Computed values

When a (001) thin film of BaAuGa₂ (around 14 Å in thickness, indices relative to the ordered structure's axes, outermost Ga exchanged for Al) is calculated with PBEsol, the mean distance to the nearest neighbour is 2.779 Å, the height between the outermost atoms is 13.09 Å and the distance from a replaced site to the nearest atom of the rest of the film is 2.553 Å.
When the CmAs (001) surface in Fm3̄m (slab thickness = 5.8 Å) is calculated with PBEsol, the mean distance to the nearest neighbour is 2.871 Å, the distance between the film's outermost nuclei is 3.015 Å and the shortest distance between two atoms is 2.871 Å.
When the Pb₅S₂SeTe₂ (010) surface in Imm2 (slab thickness = 9.3 Å) is calculated with HSE06, the mean distance to the nearest neighbour is 2.935 Å, the distance between the film's outermost nuclei is 6.444 Å and the shortest distance between two atoms is 2.802 Å.
We ran r2SCAN on the (001) surface of Ta4NbC4 in I4/m (6.7 Å film) and found that its mean distance to the nearest neighbour is 2.135 Å, its distance between the film's outermost nuclei is 4.677 Å and its shortest distance between two atoms is 2.081 Å.